Compound & Symmetry & System & Method & Result \\
\hline
CoPdNi2 & P4/mmm & (110) surface, 9.1 Å film & DFT-PBEsol & density of states within about 0.2 eV of the Fermi level 1.262 states/eV per atom; spin polarisation near the Fermi level -70.83 %; largest spin moment on one atom 1.943 μB \\
Ge$_2$C & I4$_1$/amd, #141 & (110) surface plane, slab thickness = 14.7 Å & hybrid DFT (HSE06) & density of states within about 0.2 eV of the Fermi level 0.128 states/eV per atom \\
CuAu$_2$Ta & - & (110)-oriented film, thickness of about 8 Å, with substitution of the outermost Au by Ag & TM & density of states within about 0.2 eV of the Fermi level 0.715 states/eV per atom \\
Ir$_2$YP$_2$ & - & (100)-oriented film, roughly 8 angstroms thick, using the ordered phase's crystallographic axes, outermost iridium atoms replaced by cobalt & N12 & density of states within about 0.2 eV of the Fermi level 0.617 states/eV per atom \\
In$_4$Au$_3$Sb$_2$ & Immm, #71 & (010) surface plane, slab thickness = 9.4 Å & DFT-PBEsol & density of states within about 0.2 eV of the Fermi level 0.382 states/eV per atom \\
Ga$_4$Ni$_2$Ca$_3$ & C2/m, #12 & (010) surface plane, slab thickness = 6.4 Å & DFT-PBEsol & density of states within about 0.2 eV of the Fermi level 0.736 states/eV per atom \\
AuNb & Cmme, #67 & - & MS-PBEl & density of states within about 0.2 eV of the Fermi level 0.651 states/eV per atom; mean Fermi velocity 5.106 10⁵ m/s \\
VNb$_2$HfC$_4$ & I4/mmm, #139 & (100) surface plane, slab thickness = 4.4 Å & optPBE-vdW & density of states within about 0.2 eV of the Fermi level 0.480 states/eV per atom \\
Cu3Au-type Ir$_3$Ti & - & (111) surface plane, slab thickness = 6.6 Å & hybrid DFT (HSE06) & density of states within about 0.2 eV of the Fermi level 0.709 states/eV per atom \\
Sc$_5$Sb$_4$Se & Immm, #71 & (100) surface plane, slab thickness = 8.1 Å & DFT (LDA) & density of states within about 0.2 eV of the Fermi level 0.489 states/eV per atom \\
Fe$_4$NbB$_2$ & - & (100)-oriented film, thickness t ≈ 8 Å (ordered-cell indices) & DFT-PBEsol & density of states within about 0.2 eV of the Fermi level 0.900 states/eV per atom; spin polarisation near the Fermi level 2.65 %; largest spin moment on one atom 2.252 μB \\
TaTiMg & P4/nmm, #129 & - & r2SCAN+SOC & density of states within about 0.2 eV of the Fermi level 0.840 states/eV per atom \\